Calculated properties

TiN(100) after 5.6 per nm² N-to-2 O replacements on the bare surface, recoil ejection of TiO from the surface, Ti at z_top − 1.77 Å (z_top = highest atom), TiO kicked as one unit along the outward normal with its shared ligands, bonded to the surface via 3 Ti-N, 2 Ti-O and 1 O-Ti, A = 0.71 nm², T = 0 K, 13.95 eV recoil, single trajectory by r2SCAN molecular dynamics => net spin moment inside the atomic spheres of the TiO at 8.33 fs 0.00 μB, net spin moment inside the atomic spheres of the TiO at 17.35 fs 0.79 μB, net spin moment inside the atomic spheres of the TiO at 27.28 fs 1.09 μB, net spin moment inside the atomic spheres of the TiO at 38.16 fs 1.23 μB, net spin moment inside the atomic spheres of the TiO at 49.65 fs 1.20 μB, net spin moment inside the atomic spheres of the TiO at 62.89 fs 1.22 μB
titanium trialuminide (I4/mmm), freestanding nanowire (growth direction [110], diameter 1.33 nm), D0_22, 48-atom repeat unit (Al36Ti12) by RPBE on rescaled r2SCAN geometries (remark: not checked against measurements) => per-atom excess energy E_exc vs. bulk (0 K) 0.472 eV per atom, effective surface energy γ_eff at 0 K (excess energy per nominal area) 1.57 J m⁻²
HfO2 (amorphous, 6.7 surface F per nm²), Cl atom (bonded to B, and to Hf of the surface; Cl-B 1.87 Å, Cl-surface Hf 3.00 Å) of intact adsorbed BCl3, surface coverage 0.84 nm⁻² by r2SCAN on r2SCAN+rVV10 geometries (remark: one small patch, and a learned potential made the glass; the surface is metastable, as it has a lower form) => ground-state partial charge on Cl from Bader analysis -0.70 e, Bader atomic charge q(Cl) in the core-hole final state, hole charge counted 0.03 e, Bader electron gain ΔN of the adsorbate in response to core ionization (overestimates the transferred charge) 0.17
aqueous conversion of [Mn(C6H5O7)(H2O)3] (octahedral, quintet, ligand bound by 1 alcohol O and 2 carboxyl O, protonated at carboxyl O) to [Mn(C6H6O7)(OH)(H2O)2] (octahedral, quintet, ligand bound by 1 alcohol OH and 2 carboxyl O, protonated at carboxyl O and coordinated alcohol O), balanced by liquid water; ligand, in any protonation state: citrate by r2SCAN-D4/SMD//B3LYP-D4 with no outer waters (remark: not checked against measurements) => ΔG°(25 °C) 2.5 kJ/mol
diamond cubic Si (Fd-3m), Au on Si's site next to In on Si's site, charge -1, spin 1/2, about Cs symmetry, nucleus: Si with 3 Si at 2.32 to 2.36 Å and 1 Au at 2.38 Å, with the most spin, mean of 2 alike by hybrid DFT (HSE06) (remark: the isotropic part lacks core polarization) => eigenvalue of A(²⁹Si) closest to zero -75.5 MHz, ²⁹Si principal hyperfine coupling constant (intermediate in magnitude) -77.0 MHz, ²⁹Si HF tensor principal value A_ii (largest in magnitude) -144 MHz
aqueous-phase hydrolysis of the Si-O linkage by water in the Si(GeH3)3-OH cluster representing SiGe, associative pathway in pure water, 3 extra explicit H2O by PBE0-D3(BJ)/SMD//B3LYP-D4 (remark: this method missed its lab check; the change with temperature is unreliable) => log10 of the Eyring rate constant per bond (s⁻¹) in pure water at 80 °C -0.2, log10 of the Eyring rate constant per bond (s⁻¹) in pure water at 160 °C 0.6
shorted ferroelectric capacitor of (001)-oriented Hf0.5Zr0.5O2 (space group Pca2_1) with LaO-terminated LaNiO3(001) electrodes, 8 cation planes thick, ordered alloy, cubic perovskite LaNiO3 strained to fit the film, abrupt single-domain model, polarization counted from cubic fluorite by PBEsol on r2SCAN+rVV10 geometries (remark: the same calculation in HSE06 missed its lab check; the electrode is strained by up to 6.2%; an electrode reconstructed) => electron barrier Φ_e at the interface with negative bound polarization charge 2.70 eV, n-type SBH (polarization into the interface) 2.35 eV, hole injection barrier at the electrode from which the polarization points away 1.31 eV, φ_Bp at the interface where P points from the film into the electrode 1.65 eV
α-AlF3(01-12) at its sixfold site, reaction Al* + F* + CH3COOH(g) → Al(CH3COO)* + HF(g) at a top Al atom (originally bonded to 6 F), 1.92 nm² cell by ωB97M-V//r2SCAN+rVV10 (remark: not checked against measurements) => reaction energy of ligand uptake -1.28 eV
indium arsenide (F-43m), under (111)[-1-12] shear, all other stress components relaxed by DFT (r2SCAN) (remark: on a coarse k-mesh that may miss the band edges) => band gap at the r2SCAN maximum stress 0.00 eV
Mo(NH2)(CO)4* dissociation to Mo(NH)(CO)4* and H* on the Mo/N termination of β-Mo2N(001) by rev-vdW-DF2 (remark: the barrier may be far too high, as the path may not begin at the reactant's lowest pose) => length of the breaking N-H bond in the transition state 1.30 angstrom, TS imaginary mode frequency with a frozen slab (absolute value) 1027 1/cm, net atomic Bader charges summed over the adsorbate in the transition state -2.49 e, change in forward activation energy on including zero-point energy -0.23 eV
isolated slab of 6 cation layers cleaved from bulk rutile TiO2 (P42/mnm) along the (110) plane, (2×1) surface supercell, unpassivated, 1 Ta_Ti + 1 N_O per 38 Å², dopants in the top cation layer by LDA on r2SCAN+rVV10 geometries (remark: not checked against measurements) => solution energy (taking up monoclinic TaON and giving off rutile TiO2) 0.251 eV per Ta, doping-induced change in the vacuum level difference (dopant-side surface minus opposite surface) -0.25 eV
LaF3 (0001), ligand transfer F* + AlH(CH3)2 → H* + AlF(CH3)2, which hands H to a top La atom (originally bonded to 9 F), 1.33 nm² slab cell by rev-vdW-DF2//r2SCAN+rVV10 (remark: r2SCAN+rVV10 missed its lab check on barriers; a higher saddle may lie on the way; a lower path may exist; other bonds change too; the barrier may be largely the molecule's release from another site; the saddle may be that of another motion) => activation energy from the adsorbed state 0.91 eV, TS energy relative to separated reactants -0.62 eV, reverse barrier from the adsorbed products 0.35 eV, overall energy barrier, desorption included (largest energy rise from any state to any later state) 2.02 eV
gaseous SbH2Et, name: ethyldihydridoantimony by G0W0@ωB97X-D3(BJ)//ωB97X-D3(BJ) (remark: not checked against measurements) => binding energy of occupied level 8, counted from the highest, with levels of like energy grouped 17.8 eV, binding energy of occupied level 9, counted from the highest, with levels of like energy grouped 20.5 eV, binding energy of occupied level 10, counted from the highest, with levels of like energy grouped 24.3 eV
F diffusion along the Σ3 (110) twist grain boundary in bcc Mo by DFT-PBEsol (remark: the same calculation in r2SCAN missed its lab check) => relative energy of substitutional F, referenced to the most stable F state there 0.00 eV, interstitial fluorine energy relative to the most stable fluorine state there 0.02 eV
2H-molybdenum disulfide, W on the Mo site next to N on the S site (WMo–NS), 2H polytype, at the measured lattice, charge -1, Cs symmetry, local vibrational mode: the 3rd highest of 4 by DFT (r2SCAN) => kinetic energy distribution (KED) fraction for the N atom in the defect 0.93, higher of the kinetic energy distribution (KED) fractions for the 2 molybdenum atoms 2.03 Å from the defect's nitrogen 0.02, fraction of the mode's kinetic energy on a Mo atom 2.03 Å from the defect's N atom (smaller fraction of 2 such atoms) 0.02, angle between the c axis and the displacement of the defect N atom 87 deg
As_Si near the SiO2/Si3N4 interface, 1.1 Å into the amorphous SiO2 from interface 2, at a site bonded to 1 N + 3 O, Fermi level at the VBM of amorphous Si3N4, against grey As and Si by hybrid DFT (HSE06) (remark: one site in one model; not checked against measurements) => E_f (q = +1) 4.53 eV, E_f (q = 0) 5.47 eV, E_f (q = -1) 6.63 eV
Ga dangling-bond centre with two As and one O neighbours near the interface of Al2O3 and cation-terminated In0.5Ga0.5As(001), 0.5 Å into the In0.5Ga0.5As from interface 1, the upper cation-terminated (001) face of In0.5Ga0.5As against Al2O3, total charge 0, reaction: among the atoms of Ga• + NH3, a step that breaks N-H and forms Ga-H and Al-O by RPBE (remark: one path at one site in one model; not checked against measurements) => E_IS − E(DB⁰) − E(NH3, gas) 0.34 eV
amorphous Ga-Zn oxide (Ga:Zn = 2:1), O atom (bonded to 2 Ga and 1 Zn; 2.82 Å from the defect) at interstitial H (charge -1; as H on metal; nearest metals Ga at 1.6 Å, Zn at 1.8 Å, Ga at 2.9 Å, Ga at 3.2 Å and Zn at 3.2 Å) by LAK on r2SCAN geometries (remark: such values missed their lab check; a learned potential made the glass; usually not the lowest form at this charge) => ¹⁷O quadrupolar coupling constant C_Q 4.65 MHz
amorphous InGaZnO4 of low density (5.53 g/cm³), O atom (of a hydroxyl; neighbours In at 2.18 Å (which has 6 O), In at 2.25 Å (6 O); H at 0.967 Å; 0.97 Å from the defect) at interstitial H (charge +1; as a hydroxyl; nearest metals In at 2.7 Å, In at 2.8 Å, In at 3.0 Å, Ga at 3.2 Å and Ga at 3.3 Å), 1 eV broadening, energy scale calibrated to ZnO's measured peak by r2SCAN with half a core hole (remark: not checked against measurements; a learned potential made the glass; includes a lasting rearrangement of the glass) => maximum cross-section σ_max of the 1st of 2 O K-edge absorption peaks 0.99 Mb, oxygen K-edge photoabsorption cross section at peak 2 of 2 0.92 Mb
zinc-blende ZnS (F-43m), P on S's site, net spin 1 μB at charge +2 and 0 μB at charge +1 by DD-r2SCAN + one-dimensional multiphonon theory with HSE06 coupling (remark: one charge is never the lowest (negative U); from an extrapolated curve; such values missed their lab check badly, and real capture can be far faster) => direct MPE hole capture cross section at 300 K (initial charge +1) 9.7e-18 cm²
α-cristobalite SiO2(101) with 4.9 single silanols per nm², reaction O-BMe2* + NH3 → O-BMe(NH2)* + CH4 (co-reactant's ligand exchange; following O-H* + BMe3 → O-BMe2* + CH4; the grafted B is bonded to one O of the surface), 1.63 nm² cell by r2SCAN+rVV10 => zero-point correction to the barrier height measured from the adsorbed reactants -0.11 eV, change in zero-point energy from the separated reactants to the transition state 0.08 eV, ZPE(adsorbed pre-reaction complex) − ZPE(separated reactants) 0.19 eV, reaction zero-point energy change ΔZPE (infinitely separated reactants to infinitely separated products) 0.07 eV
ZnTe (F-43m), As on Te's site, charge -1, no free-carrier scattering, 1e20 defects/cm³ by r2SCAN + T-matrix and Boltzmann transport (remark: this method missed its lab check on dopants that give free carriers; the defect's scattering is probably a little low) => average inverse phonon lifetime due to defects at 0.5 THz 0.024 ns⁻¹, average inverse phonon lifetime due to defects at 1 THz 0.56 ns⁻¹, average inverse phonon lifetime due to defects at 1.5 THz 6.6 ns⁻¹, average inverse phonon lifetime due to defects at 2 THz 23 ns⁻¹
Sn-substituted GaAs (F-43m, As-site dopant fraction 6.25%, dopant concentration 1.4×10²¹ cm⁻³), periodic neutral impurities, r2SCAN lattice of the undoped host, spin-orbit coupling neglected by DFT (r2SCAN) (remark: the same calculation in HSE06 missed its lab check) => blue shift of the absorption edge 0.407 eV
pyridine adsorbed on chlorinated α-Al2O3(0001), with 5.1 terminal Cl and 5.1 bridging OH per nm², intact molecule, surface coverage 0.73 nm^-2 by r2SCAN+rVV10 (remark: at best metastable, as a reacted form is lower in r2SCAN+rVV10) => adsorbate net charge from Bader analysis 0.02 e, E_vac(after adsorption) − E_vac(before adsorption) -1.31 eV
In-Ga-Zn oxide (amorphous, 2:1:3 metal atomic ratio), Zn atom (bonded to 4 O at 1.87 to 2.08 Å), melt-quench model no. 4, without defects by r2SCAN with semicore states (remark: such values missed their lab check; a learned potential made the glass; the sign means little, as η is near 1) => ⁶⁷Zn C_Q -27.8 MHz
rutile TiO2 (P42/mnm), Mg on Ti's site next to a vacancy of O, charge +1, spin 1/2, about C1 symmetry by PBEsol on HSE06 geometries (remark: this charge is never the stable one) => total magnesium spin population 0.00 electrons, total oxygen spin population 1.09 electrons, total titanium spin population -0.08 electrons
a parallel bilayer of GaSe sliding from AbbA BccB to AbbA CaaC stacking, at +4% biaxial strain, sites lettered from the bottom, anions in capitals by DFT (LDA) (remark: not checked against measurements) => unit-cell parameter frozen at the single-layer value for the imposed strain 3.855 angstrom, change in the potential step ΔV = V(vacuum above) − V(vacuum below) 36.5 mV, 2D ferroelectric polarization (half the magnitude of the out-of-plane dipole change per area on switching) 0.162 pC/m, energy barrier to lateral sliding of the layers 20.15 meV per unit cell, energy barrier per unit area for interlayer sliding 1.566 meV/Å^2, maximum interlayer shear stress 361 MPa
shorted PbTiO3-based FeCAP (P4mm phase, (001) orientation) with Ir(001) electrodes, 16 cation planes thick, ending in TiO2 below and PbO above, fcc Ir strained to fit the film, abrupt single-domain model, at the top electrode by PBEsol with a finer k-mesh on r2SCAN+rVV10 geometries (remark: the same calculation in r2SCAN+rVV10 missed its lab check; carriers spilled into the film in r2SCAN+rVV10, so barriers and fields reflect a pinned band edge, not the interface; includes any change in the interface's bonding) => n-type Schottky barrier for P away from the electrode relative to P toward it -0.22 eV
In-Ga-Zn oxide (amorphous, 2:3:1 metal atomic ratio), O atom (bonded to 1 In, 1 Ga and 1 Zn at 1.84 to 2.06 Å), melt-quench model no. 8, without defects by LAK on r2SCAN geometries (remark: such values missed their lab check; a learned potential made the glass) => ¹⁷O quadrupolar coupling constant C_Q 5.32 MHz
amorphous In-Ga-Zn oxide (In:Ga:Zn = 3:2:1), Zn atom (bonded to 4 O; 3.93 Å from the defect) at interstitial H (charge +1; as a hydroxyl; nearest metals Ga at 2.3 Å, Zn at 2.5 Å, Ga at 2.7 Å, In at 2.7 Å and Ga at 3.0 Å) by DFT (r2SCAN) (remark: such values missed their lab check; a learned potential made the glass; the sign means little, as η is near 1) => ⁶⁷Zn C_Q -19.8 MHz, EFG asymmetry parameter η 0.93
NH2 at the β-Si3N4(0001) surface with Cl and NH densities of 6.0 and 6.0 per nm², intact molecule, surface coverage 0.67 nm^-2 by r2SCAN+rVV10 (remark: at best metastable, as a reacted form is lower in r2SCAN+rVV10) => closest nonbonded contact between adsorbate N and surface Cl 2.78 angstrom, largest change in N-H bond length on adsorption 0.000 angstrom
ZrF4 in its bulk form (C2/c), etch reaction ZrF4(s) + iPrOH(g) → ZrF3(OiPr)(g) + HF(g) by HSE06-D3(BJ)//r2SCAN+rVV10 (remark: only r2SCAN+rVV10 has a lab check's verdict) => ΔE_overall per atom removed 2.57 eV